Simulation summary

Task: estimate the rev-vdW-DF2 result for RhCp(CO)2 adsorbed on Rh(111) precovered with 7.6 CO per nm² (1.57 nm² cell) (remark: this method missed its lab check on clean surfaces).
Answer: adsorption energy (negative if bound) -2.80 eV